{"compound": "In3AlO6", "space_group": "Cmc21", "method": "DFT-PBEsol", "remark": "doubtful", "static permittivity": 15.2}
{"compound": "rhombohedral DyAgSe2", "space_group": "R-3m, no. 166", "method": "MACE-MPA-0 (machine-learned potential)", "remark": "without LO-TO splitting", "top optical phonon [cm-1]": 152}
{"compound": "monoclinic La2ScInO6", "space_group": "C2/m, no. 12", "method": "DFT (r2SCAN)", "volume [Å³/atom]": 13.7}
{"compound": "trigonal HgMg5Se4Te2", "space_group": "P3m1, no. 156", "method": "DFT-PBEsol", "lattice constant a [Å]": 4.354, "lattice constant c [Å]": 21.08, "density [g/cm³]": 4.286, "mean distance to the nearest neighbour [Å]": 2.611}
{"compound": "orthorhombic PbNb6S16", "space_group": "Amm2, no. 38", "method": "hybrid DFT (HSE06)", "remark": "doubtful: it includes the strain energy of another functional's geometry", "energy of formation [eV/atom]": -0.69}
{"compound": "monoclinic Ag6Cu3AlIn2", "space_group": "C2/m, no. 12", "method": "BEEF-vdW", "computed band gap [eV]": 0.00}
{"compound": "xenotime ErPO4", "method": "r2SCAN+SOC", "largest spin moment on one atom [μB]": 2.850, "largest orbital moment on one atom, in size [μB]": 2.934}
{"compound": "tetragonal Sr2ZrO2S2", "space_group": "I4/mmm, no. 139", "method": "mBJ", "mean electron mass [m_e]": 0.89}
{"compound": "rhombohedral TaNbW2C3", "space_group": "R3m, no. 160", "method": "DFT (r2SCAN)", "energy of formation [eV/atom]": -0.24}
{"compound": "orthorhombic ordered TiSi0.5Ge0.5", "space_group": "Pmmm, no. 47", "method": "PET-OMat-S (machine-learned potential)", "volume [Å³/atom]": 15.5}
{"compound": "tetragonal Mo3Cr2C2N3", "space_group": "I4mm, no. 107", "method": "DFT-PBEsol", "density of states within about 0.2 eV of the Fermi level [states/eV per atom]": 0.572, "spin polarisation near the Fermi level [%]": 29.44, "largest spin moment on one atom [μB]": 2.407}
{"compound": "monoclinic CuNi2Se4", "space_group": "C2/m, no. 12", "system": "lattice fixed to that of CuFe2Se4", "method": "hybrid DFT (HSE06)", "density of states within about 0.2 eV of the Fermi level [states/eV per atom]": 0.505}